Relaxed structures from a DFT study of C on O's site next to interstitial K in SiO2 (P3221)

They can include metastable forms and reference structures, such as a clean host or a free molecule. Learned potentials proposed many of the starting structures, and made any amorphous part.

A periodic cell (CKO95Si48, charge -1), relaxed in HSE06:
145
Lattice="-12.2981 4.2602 0 -2.4596 -12.7805 0 7.3788 4.2602 10.8321" pbc="T T T"
Si -1.187 -1.967 0.029
Si -3.697 -6.334 0.065
O -4.67 -10.498 0.394
O -9.565 -1.78 0.643
O -7.085 2.512 0.603
O -2.255 -6.118 0.73
O -12.118 -6.045 0.736
O -7.127 -5.958 0.669
O -4.637 -1.804 0.666
O -11.999 2.383 0.709
Si -1.331 0.908 0.753
O -2.27 -11.278 0.903
O -9.595 -6.662 1.118
O -12.037 -2.51 1.076
O -7.103 -2.535 1.133
O -4.643 1.814 1.125
O -4.72 -6.874 1.213
O -2.155 -2.674 1.169
O -9.502 1.755 1.168
Si -1.148 -6.552 1.818
Si -11.034 -6.504 1.831
Si -6.165 -6.491 1.833
Si -8.548 -2.283 1.789
Si -3.588 -2.308 1.787
Si -10.952 1.974 1.838
Si -6.107 2 1.77
O -1.688 0.631 2.338
O -11.407 -7.937 2.449
O -6.597 0.615 2.427
O -6.732 -7.854 2.495
O -1.573 -7.932 2.533
O -9.062 -3.657 2.45
O -4.165 -3.657 2.465
O -11.396 0.578 2.506
K -4.573 -9.383 2.682
O -1.039 -5.401 2.942
O -8.446 -1.162 2.942
O -3.507 -1.175 2.946
O -6.085 3.109 2.946
O -10.95 -5.373 2.98
O -6.016 -5.41 3.005
O 1.439 -1.145 2.972
Si -2.554 -0.008 3.518
Si -7.665 -8.529 3.642
Si -5.066 -4.27 3.637
Si -0.119 -4.257 3.603
Si -9.999 -4.248 3.63
Si -7.513 -0.029 3.595
Si -9.914 4.261 3.617
Si -2.07 -8.406 4.008
O -2.594 -9.909 4.087
O -1.059 -3.091 4.193
O -3.464 1.157 4.198
O 1.532 1.165 4.236
O -8.579 -7.419 4.326
O -6.012 -3.159 4.302
O -10.862 -3.052 4.269
O -8.445 1.088 4.27
O -3.283 -7.361 4.35
O -6.565 -0.651 4.742
O -1.601 -0.584 4.684
O -4.2 3.577 4.716
O -9.066 -4.894 4.773
O -4.108 -4.896 4.771
O 0.746 -4.856 4.815
O -8.986 3.589 4.753
O -0.92 -8.658 5.106
Si -1.11 -1.962 5.344
Si 1.249 2.425 5.258
Si 1.323 -6.214 5.447
Si -6.091 -2.021 5.44
Si -8.524 2.218 5.418
Si -3.664 2.209 5.411
Si -8.582 -6.262 5.466
Si -3.54 -6.227 5.469
O -7.077 -6.053 6.011
O 0.333 -1.747 6.018
O -9.509 -1.648 6.036
O -4.641 -1.777 6.092
O 2.718 2.263 6.088
O -7.082 2.463 6.084
O -2.279 2.567 6.118
O -2.134 -5.912 6.172
O -4.612 -6.775 6.539
O -2.132 -2.433 6.495
O -4.679 1.654 6.524
O 0.266 1.941 6.491
O 0.353 -6.658 6.649
O -7.115 -2.502 6.584
O 2.761 -2.527 6.576
O -7.067 6.05 6.663
Si -6.064 -6.501 7.184
Si -8.584 -2.255 7.214
Si -3.563 -2.244 7.194
Si 1.308 -2.241 7.201
Si -6.084 1.981 7.248
Si -1.156 2.08 7.173
Si -1.108 -6.481 7.287
Si 3.726 1.965 7.259
O 3.066 -7.864 7.765
O -3.978 -3.663 7.832
O -1.637 0.668 7.809
O -1.658 -7.856 7.907
O 0.757 -3.602 7.861
O -6.621 0.636 7.942
O -4.117 4.926 7.875
O 3.371 0.559 8
O -5.957 -5.329 8.282
O -3.482 -1.119 8.348
O 3.827 -5.424 8.401
O 1.384 -1.124 8.358
O -5.946 3.133 8.361
O 3.775 3.104 8.401
O -1.096 3.156 8.379
O -1.087 -5.365 8.458
Si 2.198 -8.472 9.036
Si -4.995 -4.231 8.951
Si -0.163 -4.194 9.043
Si -2.575 0.06 8.965
Si -5.069 4.315 9.028
Si -0.141 4.269 9.032
Si -7.566 -0.023 9.071
Si 2.325 -0.02 9.061
O 1.093 -7.295 9.437
O -5.857 -2.997 9.495
O -3.534 1.191 9.596
O 3.765 -3.165 9.716
O -1.095 -3.035 9.66
O 1.375 1.134 9.659
O -6.011 5.441 9.659
O -1.095 5.403 9.665
O -4.164 -4.881 10.17
O 0.764 -4.789 10.225
O -6.645 -0.629 10.244
O -1.658 -0.529 10.157
O 0.768 3.628 10.203
O -4.131 3.676 10.181
O 3.13 -0.696 10.295
C 5.655 3.906 10.434
Si 1.189 -6.284 10.676
Si -6.113 -2.056 10.781
Si -1.192 -1.917 10.815
Si 1.302 2.241 10.827
Si -3.626 2.278 10.789
Si -1.17 6.525 10.813

A periodic cell (CKO95Si48, net moment 1 μB), relaxed in HSE06:
145
Lattice="-12.2981 4.2602 0 -2.4596 -12.7805 0 7.3788 4.2602 10.8321" pbc="T T T"
Si -3.701 -6.331 0.084
Si -1.155 -2.048 0.059
O -4.678 -10.517 0.412
O -9.558 -1.796 0.645
O -7.081 2.5 0.59
O -12.114 -6.06 0.744
O -2.259 -6.103 0.746
O -7.12 -5.957 0.654
O -4.638 -1.758 0.658
O -11.994 2.403 0.718
Si -1.317 0.946 0.806
O -2.255 -11.324 0.876
O -9.587 -6.658 1.114
O -12.039 -2.509 1.077
O -7.091 -2.526 1.146
O -9.501 1.746 1.149
O -4.725 -6.879 1.229
O -2.197 -2.595 1.177
O -4.645 1.833 1.155
Si -1.146 -6.551 1.824
Si -11.018 -6.511 1.837
Si -6.179 -6.494 1.832
Si -8.544 -2.289 1.797
Si -3.65 -2.301 1.812
Si -10.93 1.968 1.847
Si -6.127 2.003 1.783
O -1.735 0.545 2.312
O -4.202 -3.67 2.442
O -6.602 0.612 2.431
O -11.388 -7.946 2.452
O -6.761 -7.859 2.484
O -1.574 -7.933 2.532
O -9.049 -3.665 2.461
O -11.405 0.576 2.495
K -4.609 -9.344 2.724
O -8.453 -1.165 2.949
O -10.944 -5.378 2.984
O -6.04 -5.422 3.014
O -1.034 -5.401 2.951
O -3.563 -1.19 2.987
O 1.457 -1.15 2.971
O -6.12 3.115 2.953
Si -2.593 -0.031 3.549
Si -7.691 -8.525 3.64
Si -5.085 -4.285 3.638
Si -0.111 -4.261 3.612
Si -9.999 -4.249 3.634
Si -7.52 -0.032 3.6
Si -9.896 4.257 3.621
Si -2.074 -8.418 4.001
O -2.598 -9.923 4.058
O -1.049 -3.088 4.192
O -3.466 1.172 4.187
O 1.532 1.159 4.219
O -8.595 -7.408 4.326
O -6.015 -3.165 4.308
O -10.87 -3.052 4.261
O -8.453 1.086 4.273
O -3.289 -7.378 4.355
O -4.1 -4.902 4.749
O -6.568 -0.653 4.746
O -1.615 -0.593 4.69
O -4.222 3.579 4.712
O -9.081 -4.884 4.798
O 0.76 -4.854 4.823
O -8.98 3.59 4.766
O -0.929 -8.677 5.104
Si 1.239 2.41 5.246
Si 1.322 -6.223 5.446
Si -6.079 -2.019 5.439
Si -1.104 -1.968 5.353
Si -8.524 2.213 5.425
Si -3.674 2.219 5.411
Si -8.586 -6.258 5.469
Si -3.536 -6.23 5.46
O -7.081 -6.051 6.014
O -9.507 -1.683 6.048
O 0.339 -1.736 6.017
O -4.625 -1.774 6.077
O 2.709 2.242 6.086
O -7.08 2.45 6.089
O -2.285 2.581 6.104
O -2.124 -5.913 6.156
O -4.607 -6.757 6.543
O -2.122 -2.444 6.504
O -4.677 1.644 6.524
O 0.252 1.927 6.472
O -7.093 -2.494 6.6
O 2.764 -2.529 6.585
O 0.362 -6.673 6.657
O -7.063 6.051 6.676
Si -6.062 -6.498 7.181
Si -8.557 -2.238 7.22
Si -3.559 -2.249 7.189
Si 1.309 -2.238 7.203
Si 3.719 1.933 7.245
Si -6.081 1.968 7.249
Si -1.167 2.076 7.159
Si -1.111 -6.487 7.276
O 3.127 -7.859 7.827
O -3.988 -3.673 7.813
O -1.66 0.666 7.789
O -1.656 -7.864 7.896
O 0.751 -3.602 7.851
O -4.115 4.925 7.87
O 3.379 0.549 8.018
O -6.613 0.627 7.956
O -5.976 -5.334 8.295
O 3.823 -5.417 8.414
O -3.488 -1.133 8.352
O 1.381 -1.127 8.366
O -5.94 3.123 8.361
O -1.1 3.149 8.368
O 3.766 3.094 8.389
O -1.082 -5.379 8.456
Si -4.991 -4.238 8.94
Si 2.153 -8.463 8.976
Si -0.168 -4.195 9.029
Si -2.58 0.054 8.957
Si -5.045 4.288 9.018
Si -0.15 4.267 9.016
Si -7.564 -0.015 9.085
Si 2.321 -0.027 9.074
O 1.082 -7.346 9.505
O -5.865 -3.007 9.488
O -3.54 1.179 9.598
O -1.102 5.408 9.641
O 3.768 -3.164 9.735
O -1.097 -3.048 9.662
O 1.384 1.142 9.664
O -5.994 5.418 9.671
O -1.65 -0.532 10.141
O -4.163 -4.88 10.165
O 0.778 -4.798 10.203
O 0.757 3.635 10.195
O -4.115 3.669 10.182
O 3.124 -0.694 10.312
O -6.657 -0.641 10.262
C 5.675 3.887 10.418
Si 1.167 -6.272 10.702
Si -6.089 -2.058 10.77
Si -1.188 -1.916 10.806
Si -3.619 2.264 10.792
Si 1.289 2.254 10.824
Si -1.166 6.521 10.796

A periodic cell (CKO95Si48, charge +1, net moment 2 μB), relaxed in HSE06:
145
Lattice="-12.2981 4.2602 0 -2.4596 -12.7805 0 7.3788 4.2602 10.8321" pbc="T T T"
Si -1.144 -2.006 0.012
Si -11.14 -2.187 0.213
O -4.611 -10.342 0.543
O -2.188 -6.012 0.523
O -6.994 -6.059 0.556
O -4.565 -1.792 0.59
C -11.823 -6.035 0.671
O -7.065 2.511 0.651
O -12.001 2.57 0.657
O -9.714 -1.958 0.897
O -9.271 -7.18 1.029
O -7.09 -2.214 1.08
O -9.541 1.78 1.121
O -4.599 1.761 1.127
O -2.15 -10.829 1.249
O -4.58 -6.704 1.177
O -2.128 -2.515 1.185
O -12.206 -2.723 1.335
Si -3.677 -10.749 1.785
Si -10.569 -6.701 1.817
Si -6.049 -6.488 1.795
Si -1.367 -6.44 1.822
Si -3.597 -2.265 1.791
Si -6.039 2.023 1.794
Si -10.973 2.073 1.793
Si -8.463 -2.153 1.882
O -1.646 0.632 2.446
O -6.531 -7.863 2.471
O -4.121 -3.627 2.473
O 0.795 -3.536 2.481
O -6.539 0.659 2.478
O -11.329 -7.874 2.605
O -2.085 -7.656 2.627
O -8.563 -3.562 2.645
O -1.184 -5.23 2.84
O -3.801 -9.606 2.927
O -10.155 -5.564 2.904
O -6.04 -5.333 2.921
O -3.54 -1.121 2.927
O 1.443 -1.038 2.922
O -5.943 3.148 2.94
K -0.165 -9.09 3.049
O -8.491 -0.979 2.978
Si -7.457 -8.525 3.614
Si -0.138 -4.252 3.572
Si -5.108 -4.21 3.608
Si -2.584 -0.018 3.595
Si -7.507 0.107 3.64
Si -3.001 -8.466 3.708
Si -9.479 -4.323 3.691
Si -9.954 4.322 3.652
O -10.676 -3.35 4.222
O -6.014 -3.03 4.219
O 1.377 1.25 4.196
O -8.397 -7.408 4.288
O -3.502 1.11 4.275
O -8.404 1.293 4.255
O -3.947 -7.419 4.439
O -1.03 -3.201 4.382
O 0.826 -5.099 4.543
O -1.649 -0.673 4.734
O -2.002 -9.189 4.789
O -4.265 -4.859 4.826
O -6.627 -0.557 4.817
O -4.091 3.602 4.773
O -8.674 -4.884 4.948
O -9.129 3.731 4.891
Si 1.359 -6.404 5.299
Si -6.091 -1.952 5.418
Si -3.625 2.215 5.437
Si -8.476 -6.382 5.523
Si -3.744 -6.216 5.507
Si -1.158 -2.02 5.463
Si 1.113 2.246 5.453
Si -8.516 2.356 5.46
O -2.188 -6.049 5.899
O -9.561 -1.814 6.043
O -4.637 -1.73 6.071
O 0.293 -1.741 6.1
O -7.07 2.631 6.103
O 2.567 2.602 6.06
O -2.212 2.467 6.164
O 0.244 -6.909 6.348
O -7.106 -6.374 6.331
O -7.263 5.999 6.447
O -7.086 -2.492 6.567
O -2.198 -2.481 6.608
O 2.795 -2.457 6.6
O 0.185 1.628 6.597
O -4.665 1.711 6.556
O -4.557 -6.643 6.824
Si -1.169 -6.565 7.046
Si -8.546 -2.285 7.208
Si -3.665 -2.267 7.238
Si 1.327 -2.266 7.219
Si -6.087 2.028 7.23
Si 3.626 2.025 7.157
Si -1.225 1.956 7.326
Si -6.024 -6.63 7.48
O -1.753 -7.906 7.708
O 0.896 -3.723 7.749
O -6.681 0.662 7.836
O 3.085 0.651 7.791
O -9.046 -3.669 7.857
O -4.236 -3.642 7.863
O -1.758 0.614 8.025
O -1.01 -5.448 8.197
O -3.876 4.751 8.208
O 3.804 3.109 8.329
O 3.789 -5.409 8.351
O -3.606 -1.188 8.438
O 1.327 -1.184 8.419
O -5.933 3.11 8.411
O -1.048 3.094 8.45
O -6.081 -5.422 8.541
Si -0.078 -4.328 8.876
Si 2.295 -8.559 8.993
Si -7.607 0.019 8.984
Si 2.231 0.014 9.003
Si -0.105 4.293 8.97
Si -5.112 -4.256 9.074
Si -2.677 -0.086 9.146
Si -5.015 4.167 9.195
O -0.971 -3.119 9.45
O 1.341 -7.423 9.612
O 3.731 -3.123 9.634
O -6.078 -3.135 9.722
O 1.311 1.149 9.676
O -5.948 5.367 9.718
O -1.023 5.419 9.663
O -3.639 0.987 9.865
O 0.964 3.734 10.04
O 0.773 -4.931 10.102
O -6.653 -0.586 10.143
O 3.218 -0.586 10.13
O -4.103 -4.846 10.191
O 5.662 3.593 10.164
O -1.746 -0.768 10.28
O -4.291 3.465 10.452
Si -1.033 -2.144 10.721
Si 1.293 -6.302 10.762
Si 3.708 -1.976 10.764
Si -6.118 -1.948 10.809
Si 1.355 2.349 10.758
Si -1.129 6.539 10.819

A periodic cell (CKO95Si48, charge +2, net moment 1 μB), relaxed in HSE06:
145
Lattice="-12.2981 4.2602 0 -2.4596 -12.7805 0 7.3788 4.2602 10.8321" pbc="T T T"
Si -6.099 -10.538 0.004
Si -8.571 -6.391 0.038
Si -3.638 -6.221 0.051
Si -11.036 -2.088 0.085
O -4.556 -10.311 0.44
O -12.199 2.316 0.518
O -7.121 -6.066 0.63
O -9.528 -1.93 0.602
O -4.642 -1.756 0.642
O -7.118 2.316 0.733
O -1.99 -10.801 0.76
O -2.202 -6.044 0.751
O -11.892 -5.504 1.013
O -9.687 1.758 1.009
O -4.661 -6.817 1.142
O -7.061 -2.582 1.143
O -9.599 -6.784 1.214
O -2.29 -2.769 1.193
O -12.005 -2.367 1.322
O -4.58 1.935 1.271
Si -3.449 -10.686 1.546
Si -11.123 1.959 1.699
Si -6.107 -6.555 1.792
Si -8.504 -2.32 1.791
Si -3.675 -2.245 1.834
Si -1.183 -6.45 1.933
Si -6.059 2.009 1.91
Si -10.953 -6.404 1.999
O -1.403 0.648 2.136
O -6.65 -7.923 2.429
O -11.679 -7.773 2.412
O -8.996 -3.675 2.506
O 0.723 -3.621 2.49
O -1.56 -7.855 2.614
O -4.295 -3.481 2.626
O -6.435 0.613 2.624
O -3.421 -9.622 2.732
O 1.244 -1.074 2.731
O -3.359 -1.014 2.82
O -6.03 -5.434 2.943
O -8.425 -1.122 2.864
O -6.113 3.198 3.003
O -1.184 -5.308 3.068
O -10.721 -5.485 3.286
Si -2.355 0.124 3.346
Si -10.135 4.254 3.512
Si -7.575 -8.476 3.627
Si -2.609 -8.548 3.616
Si -7.509 -0.048 3.634
Si -5.171 -4.302 3.681
Si -0.185 -4.215 3.693
Si -9.849 -4.218 3.759
O -3.234 1.317 3.969
O -3.621 -7.448 4.213
O 1.161 1.047 4.196
O -8.485 1.077 4.239
O -8.404 -7.274 4.305
O -10.787 -3.045 4.322
O -6.194 -3.302 4.419
O -1.075 -3.055 4.379
O -1.392 -0.451 4.5
O -9.212 3.555 4.63
O -1.862 -9.275 4.841
O -4.179 -4.943 4.782
O 0.761 -4.86 4.829
O -6.706 -0.762 4.844
O -4.173 3.648 4.758
O -8.893 -4.742 4.943
Si -3.616 2.222 5.243
Si -1.01 -1.76 5.328
Si -8.601 2.246 5.342
Si -3.628 -6.333 5.378
Si 1.097 2.087 5.423
Si -8.505 -6.202 5.505
Si 1.296 -6.224 5.491
Si -6.233 -2.136 5.511
O -7.146 2.601 5.941
O -2.158 -6.121 5.992
O 0.412 -1.612 6.04
O 2.577 2.247 6.017
O -4.733 -1.941 6.122
O -4.75 1.482 6.13
O -7.088 -6.003 6.241
O -2.321 2.495 6.154
O -9.619 -1.658 6.275
O -2.105 -1.884 6.526
O -4.597 -6.823 6.577
O 0.276 -6.835 6.577
O 2.764 -2.524 6.564
O 0.083 1.55 6.572
O -7.152 6.08 6.565
O -7.185 -2.566 6.739
Si -6.042 2.004 6.947
Si -3.513 -2.32 7.045
Si -1.193 -6.612 7.19
Si 1.323 -2.237 7.223
Si 3.657 1.944 7.16
Si -5.95 -6.371 7.299
Si -1.328 1.905 7.265
Si -8.616 -2.204 7.394
O -3.429 -3.824 7.6
O -6.645 0.733 7.737
O -1.735 -7.991 7.825
O 0.649 -3.585 7.801
O -2.043 0.562 7.899
O 3.312 0.577 7.932
O -5.597 3.154 7.975
O 3.139 -7.812 8.127
O -5.64 -5.023 8.197
O 3.586 3.195 8.185
O -1.117 -5.475 8.338
O -3.997 5.258 8.275
O 1.43 -1.183 8.436
O -1.12 2.99 8.435
O 3.982 -5.379 8.557
O -3.847 -1.471 8.583
Si -4.42 -4.16 8.828
Si 2.055 -8.624 9.043
Si -0.185 -4.323 8.971
Si -7.479 0.193 8.996
Si -4.972 4.209 8.994
Si -0.184 4.177 9.009
Si 2.331 -0.01 9.07
Si -2.769 -0.097 9.154
C -4.777 -2.343 9.362
O 3.84 -2.967 9.62
O 1.368 1.153 9.625
O -1.1 5.356 9.621
O -1.152 -3.284 9.747
O -6.179 5.017 9.699
O 1.184 -7.557 9.85
K -7.233 -4.039 9.852
O -3.756 0.905 9.88
O 0.832 -4.956 10.045
O -1.75 -0.803 10.129
O 5.407 3.253 10.068
O -4.093 3.487 10.125
O -3.932 -4.895 10.153
O -6.404 -0.18 10.164
O 0.738 3.614 10.203
O 3.209 -0.555 10.313
Si -5.711 -1.46 10.817
Si 5.997 1.92 10.792
Si 1.291 2.234 10.818
Si -1.141 6.427 10.817

A periodic cell (CKO95Si48, charge +3), relaxed in HSE06:
145
Lattice="-12.2981 4.2602 0 -2.4596 -12.7805 0 7.3788 4.2602 10.8321" pbc="T T T"
Si -6.105 -10.527 0.025
Si -8.463 -6.349 0.04
Si -3.578 -6.184 0.008
Si -13.161 -5.801 0.021
Si -6.043 -1.985 0.007
Si -10.971 -1.878 0.12
Si -8.507 2.153 0.072
O -4.558 -10.37 0.487
O -7.014 -6.044 0.619
O -9.46 -1.766 0.645
O -12.194 2.448 0.555
O -2.123 -5.947 0.662
O -4.601 -1.733 0.664
O -11.819 -5.634 0.846
O -7.116 2.306 0.825
O -2.021 -10.825 0.864
O -9.707 1.739 1.047
O -4.564 -6.76 1.148
O -9.495 -6.747 1.198
O -2.256 -2.743 1.195
O -7.042 -2.519 1.156
O -11.957 -2.344 1.275
O -4.565 1.885 1.288
Si -3.491 -10.706 1.645
Si -11.138 2.02 1.731
Si -6.02 -6.552 1.798
Si -8.463 -2.242 1.844
Si -10.886 -6.422 1.94
Si -1.153 -6.407 1.863
Si -3.646 -2.246 1.856
Si -6.02 1.99 1.966
O -1.423 0.656 2.3
O -6.587 -7.923 2.415
O -11.567 -7.803 2.379
O -1.588 -7.846 2.431
O -9.001 -3.617 2.479
O 0.644 -3.547 2.5
O -4.275 -3.505 2.606
O -6.386 0.599 2.689
O -3.447 -9.593 2.787
O 1.297 -1.034 2.778
O -3.365 -1.043 2.883
O -5.993 -5.454 2.97
O -8.398 -1.092 2.956
O -6.04 3.191 3.042
O -1.158 -5.329 3.06
O -10.747 -5.425 3.177
Si -2.564 -8.478 3.545
Si -2.41 0.105 3.47
Si -10.047 4.292 3.511
Si -7.513 -8.457 3.628
Si -5.158 -4.291 3.683
Si -9.864 -4.191 3.718
Si -0.213 -4.195 3.709
Si -7.469 -0.016 3.713
O 1.281 1.151 4.14
O -3.326 1.285 4.07
O -3.532 -7.359 4.17
O -8.384 -7.265 4.276
O -10.804 -3.029 4.298
O -8.421 1.135 4.296
O -6.217 -3.287 4.374
O -1.14 -3.09 4.449
O -1.69 -9.133 4.728
O -1.509 -0.487 4.673
O -9.136 3.623 4.656
O -4.171 -4.891 4.816
O 0.79 -4.824 4.806
O -4.107 3.703 4.78
O -8.92 -4.75 4.897
O -6.678 -0.746 4.92
Si 1.291 2.245 5.318
Si -3.58 2.282 5.308
Si -3.583 -6.286 5.371
Si -1.08 -1.822 5.441
Si -8.54 2.316 5.386
Si -8.477 -6.188 5.473
Si 1.328 -6.19 5.46
Si -6.225 -2.159 5.508
O 2.776 2.382 5.899
O -2.124 -6.055 6.007
O -7.084 2.647 6.009
O -4.695 -2.029 6.064
O 0.365 -1.649 6.092
O -2.19 2.536 6.088
O -7.032 -5.97 6.161
O -9.553 -1.658 6.203
O -4.652 1.642 6.336
O -4.556 -6.848 6.539
O 0.306 1.774 6.516
O 0.326 -6.761 6.584
O 2.796 -2.434 6.589
O -7.058 6.094 6.604
O -2.134 -2.032 6.696
O -7.141 -2.598 6.772
Si -3.58 -2.524 7.057
Si -6.048 2.005 7.061
Si 3.725 1.983 7.132
Si -5.972 -6.536 7.212
Si -1.14 -6.529 7.195
Si 1.348 -2.21 7.247
Si -1.114 2.08 7.165
Si -8.609 -2.222 7.363
O -3.589 -4.039 7.585
O -6.666 0.646 7.683
O 0.78 -3.596 7.849
O 3.259 0.619 7.847
O -1.666 -7.902 7.851
O -1.639 0.673 7.884
O -4.067 4.952 7.957
O 3.112 -7.825 8.074
O 3.598 3.181 8.214
O -1.076 -5.394 8.346
O -5.733 -5.345 8.342
O -5.797 3.012 8.295
O 1.401 -1.132 8.444
O -1.039 3.096 8.408
O 3.961 -5.422 8.561
O -4.227 -1.791 8.596
Si -4.52 -4.426 8.841
Si 2.028 -8.579 9.041
Si -0.123 -4.273 8.998
Si 2.339 0.034 9.037
Si -7.48 0.148 8.973
Si -5.034 4.219 9.008
Si -0.1 4.262 9.033
C -4.932 -2.551 9.332
Si -2.233 0.416 9.3
O 3.884 -2.996 9.628
O -6.117 5.236 9.625
O -1.096 -3.169 9.689
O 1.383 1.18 9.653
O -1.061 5.39 9.666
O 1.152 -7.467 9.779
K -7.303 -3.959 9.796
O -3.495 1.196 9.781
O 0.814 -4.898 10.149
O -6.369 -0.27 10.105
O 5.363 3.377 10.15
O -3.912 -4.905 10.223
O -1.643 -0.698 10.184
O 3.265 -0.536 10.231
O -4.095 3.701 10.219
O 0.803 3.66 10.216
Si 6.01 2.037 10.812

A periodic cell (CKO95Si48, charge +3), relaxed in HSE06:
145
Lattice="-12.2981 4.2602 0 -2.4596 -12.7805 0 7.3788 4.2602 10.8321" pbc="T T T"
Si -6.103 -10.525 0.023
Si -8.461 -6.347 0.038
Si -3.576 -6.182 0.005
Si -13.159 -5.799 0.018
Si -6.041 -1.983 0.004
Si -10.969 -1.877 0.117
Si -8.505 2.155 0.069
O -4.557 -10.368 0.485
O -7.013 -6.043 0.616
O -9.458 -1.765 0.642
O -12.193 2.449 0.552
O -2.122 -5.945 0.66
O -4.599 -1.731 0.661
O -11.817 -5.632 0.843
O -7.115 2.308 0.822
O -2.02 -10.823 0.861
O -9.705 1.741 1.045
O -4.563 -6.758 1.146
O -9.494 -6.745 1.196
O -2.255 -2.741 1.193
O -7.04 -2.517 1.154
O -11.956 -2.343 1.272
O -4.563 1.887 1.285
Si -3.489 -10.704 1.643
Si -11.136 2.022 1.729
Si -6.019 -6.551 1.796
Si -8.461 -2.241 1.841
Si -10.884 -6.42 1.938
Si -1.152 -6.405 1.861
Si -3.644 -2.245 1.853
Si -6.019 1.992 1.963
O -1.421 0.658 2.297
O -6.585 -7.921 2.413
O -11.565 -7.801 2.377
O -1.586 -7.844 2.429
O -8.999 -3.616 2.477
O 0.646 -3.546 2.498
O -4.274 -3.503 2.603
O -6.385 0.601 2.686
O -3.445 -9.592 2.785
O 1.299 -1.032 2.775
O -3.363 -1.041 2.88
O -5.991 -5.453 2.967
O -8.397 -1.09 2.953
O -6.038 3.193 3.039
O -1.156 -5.327 3.058
O -10.746 -5.423 3.174
Si -2.562 -8.476 3.543
Si -2.408 0.107 3.467
Si -10.045 4.294 3.508
Si -7.512 -8.456 3.626
Si -5.156 -4.289 3.68
Si -9.862 -4.19 3.716
Si -0.211 -4.194 3.707
Si -7.467 -0.015 3.71
O 1.283 1.152 4.137
O -3.324 1.287 4.067
O -3.53 -7.357 4.167
O -8.382 -7.263 4.273
O -10.802 -3.027 4.295
O -8.419 1.136 4.293
O -6.215 -3.286 4.372
O -1.138 -3.089 4.447
O -1.687 -9.131 4.725
O -1.507 -0.485 4.67
O -9.134 3.624 4.653
O -4.169 -4.889 4.813
O 0.791 -4.822 4.804
O -4.105 3.705 4.777
O -8.918 -4.748 4.894
O -6.676 -0.745 4.917
Si 1.293 2.247 5.315
Si -3.578 2.283 5.305
Si -3.581 -6.285 5.368
Si -1.079 -1.82 5.439
Si -8.538 2.318 5.383
Si -8.475 -6.187 5.47
Si 1.33 -6.189 5.458
Si -6.223 -2.157 5.505
O 2.778 2.383 5.897
O -2.122 -6.053 6.005
O -7.083 2.649 6.006
O -4.693 -2.027 6.061
O 0.367 -1.648 6.089
O -2.188 2.537 6.085
O -7.03 -5.968 6.157
O -9.551 -1.656 6.201
O -4.651 1.643 6.333
O -4.554 -6.846 6.537
O 0.308 1.776 6.514
O 0.328 -6.76 6.581
O 2.798 -2.432 6.586
O -7.056 6.096 6.602
O -2.132 -2.03 6.694
O -7.139 -2.596 6.77
Si -3.578 -2.522 7.054
Si -6.047 2.007 7.058
Si 3.727 1.985 7.13
Si -5.97 -6.534 7.209
Si -1.138 -6.527 7.193
Si 1.35 -2.209 7.244
Si -1.112 2.082 7.162
Si -8.607 -2.22 7.36
O -3.587 -4.037 7.583
O -6.664 0.647 7.68
O -1.664 -7.9 7.848
O 0.781 -3.594 7.847
O 3.261 0.621 7.844
O -1.637 0.674 7.882
O -4.065 4.954 7.954
O 3.115 -7.823 8.072
O 3.6 3.183 8.211
O -1.074 -5.393 8.344
O -5.731 -5.343 8.339
O -5.795 3.014 8.291
O 1.402 -1.13 8.441
O -1.037 3.098 8.406
O 3.962 -5.42 8.558
O -4.225 -1.789 8.594
Si -4.518 -4.424 8.838
Si 2.03 -8.578 9.039
Si -0.122 -4.271 8.996
Si 2.341 0.035 9.035
Si -7.478 0.15 8.97
Si -5.032 4.221 9.005
Si -0.099 4.264 9.03
C -4.93 -2.549 9.329
Si -2.231 0.417 9.297
O 3.886 -2.994 9.625
O 1.384 1.182 9.65
O -6.116 5.237 9.622
O -1.094 -3.168 9.687
O -1.06 5.392 9.663
O 1.154 -7.465 9.776
K -7.301 -3.958 9.795
O -3.494 1.198 9.778
O 0.816 -4.897 10.146
O -6.367 -0.268 10.103
O 5.365 3.378 10.147
O -3.911 -4.903 10.22
O -1.642 -0.697 10.181
O 3.267 -0.534 10.229
O -4.093 3.703 10.216
O 0.805 3.662 10.214
Si 6.012 2.038 10.81
